Compound & Space group & Functional & Remark & Formation energy per atom [eV atom⁻¹] \\
\hline
AgNi$_2$Mo & P4/mmm, tetragonal & PBEsol & - & 0.07 \\
In$_5$CoHf & P4/mmm, tetragonal & r2SCAN & - & -0.07 \\
SbAl$_4$PAs$_4$ & R3m, rhombohedral & SCAN & - & -0.37 \\
Pb2CoPO6 & Fm-3m & MS-B86bl & - & -1.06 \\
AlGaRh$_2$V$_2$ & P$\bar{6}$m2, hexagonal & HSE06 & - & -0.67 \\
LaTiPt2Ge2 & P-3m1 & PBEsol & - & -0.98 \\
WMo3CrC5 & Amm2 & vdW-DF-cx & doubtful: it includes the strain energy of another functional's geometry & -0.21 \\
Sn$_4$Au$_2$Ag & R$\bar{3}$m, rhombohedral & PBEsol & - & -0.14 \\
Pt$_2$SrO$_6$ & P$\bar{3}$1m, trigonal & PBEsol & - & -1.12 \\
TiTaFeCo & F-43m & HSE06 & doubtful: it includes the strain energy of another functional's geometry & -0.18 \\
CdSr$_2$Sb$_2$ & Cmc2$_1$, orthorhombic & r2SCAN & - & -1.03 \\
Pt$_5$PdGe$_3$ & Amm2, orthorhombic & SCAN+rVV10 & doubtful: it includes the strain energy of another functional's geometry & -0.48 \\
chalcopyrite magnesium silicon arsenide & I$\bar{4}$2d, tetragonal & optB88-vdW & doubtful: it includes the strain energy of another functional's geometry & -0.33 \\
Fe3SnS2 & P63/mmc & rVV10 & - & 0.02 \\
AlIn$_5$P$_4$Sb$_2$ & P3m1, trigonal & MS0 & doubtful: it includes the strain energy of another functional's geometry & -0.21 \\
IrFe$_3$N & Pm$\bar{3}$m, cubic & PET-OMat-S (machine-learned potential) & - & -0.03 \\